Compound; Case; Method; Remark; Easiest single-hop barrier for conversion of metal-bound hydrogen to hydroxyl, charge state +1 [eV]; Lowest Em for one H jump from metal to metal, charge +1 [eV]
H_O in low-density a-InGaZnO4 (5.24 g/cm³); mean value over the sites; DD-PBE0; "a learned potential made the glass; not checked against measurements"; 1.44; 1.33